* Rb2TiO3 (rubidium metatitanate) in #64: HSE06 with spin-orbit coupling where it matters, averaged at 300 K, over all directions avg. mh* at the HSE06 level 35.76 m_e
* Zn2SrAs2 in #164: HSE06 with spin-orbit coupling where it matters, averaged at 300 K, over all directions avg. mh* at the HSE06 level 0.32 m_e
* SbAsSe3 in #62: HSE06 with spin-orbit coupling where it matters, averaged at 300 K, over all directions avg. mh* at the HSE06 level 0.47 m_e
* InZnON in #29: HSE06 with spin-orbit coupling where it matters, averaged at 300 K, over all directions avg. mh* at the HSE06 level 2.07 m_e
* SnMgAg2S4 in #111: HSE06 with spin-orbit coupling where it matters, averaged at 300 K, over all directions avg. mh* at the HSE06 level 1.20 m_e
* Al2GeS in #122: HSE06 with spin-orbit coupling where it matters, averaged at 300 K, over all directions avg. mh* at the HSE06 level 0.69 m_e
* GaGeO3 in #162, carriers: holes: HSE06 with spin-orbit coupling where it matters, averaged at 300 K, over all directions avg. mh* at the HSE06 level 0.86 m_e
* BeK4P2 in #166: HSE06 with spin-orbit coupling where it matters, averaged at 300 K, over all directions avg. mh* at the HSE06 level 4.56 m_e
* SnO (tin(II) oxide) in #64: HSE06 with spin-orbit coupling where it matters, averaged at 300 K, over all directions avg. mh* at the HSE06 level 0.80 m_e
* ZrSeS2 in #11: HSE06 with spin-orbit coupling where it matters, averaged at 300 K, over all directions avg. mh* at the HSE06 level 0.48 m_e
* RuMgLaSrO6 in #7: HSE06 with spin-orbit coupling where it matters, averaged at 300 K, over all directions (remark: without spin-orbit coupling) avg. mh* at the HSE06 level 3.69 m_e
* Al2BiS4 in #126: HSE06 with spin-orbit coupling where it matters, averaged at 300 K, over all directions avg. mh* at the HSE06 level 1.42 m_e
* Cu6GeWS8 in #216: HSE06 with spin-orbit coupling where it matters, averaged at 300 K, over all directions avg. mh* at the HSE06 level 1.21 m_e
* CsAs5S8 in #8: HSE06 with spin-orbit coupling where it matters, averaged at 300 K, over all directions avg. mh* at the HSE06 level 1.02 m_e
* inverse spinel dizinc stannate in #74: HSE06 with spin-orbit coupling where it matters, averaged at 300 K, over all directions avg. mh* at the HSE06 level 2.16 m_e
* InYS3 in #11: HSE06 with spin-orbit coupling where it matters, averaged at 300 K, over all directions avg. mh* at the HSE06 level 1.40 m_e
* Ga2InN3 in #36: HSE06 with spin-orbit coupling where it matters, averaged at 300 K, over all directions avg. mh* at the HSE06 level 1.40 m_e
* calcite-type GaBO3 in R-3c: HSE06 with spin-orbit coupling where it matters, averaged at 300 K, over all directions avg. mh* at the HSE06 level 2.33 m_e
* Ba2OTe in #129: HSE06 with spin-orbit coupling where it matters, averaged at 300 K, over all directions avg. mh* at the HSE06 level 0.82 m_e
* SnBeAg2S4 in #82: HSE06 with spin-orbit coupling where it matters, averaged at 300 K, over all directions avg. mh* at the HSE06 level 1.17 m_e
* ZnCd4S5 in #160: HSE06 with spin-orbit coupling where it matters, averaged at 300 K, over all directions avg. mh* at the HSE06 level 1.12 m_e
* BeHgGe2P4 in I-4: HSE06 with spin-orbit coupling where it matters, averaged at 300 K, over all directions avg. mh* at the HSE06 level 0.39 m_e